Computed values

ordered Cd0.5Hg0.5S (P-4m2) | DFT-PBEsol (remark: without LO-TO splitting) | highest zone-center phonon: 279 cm⁻¹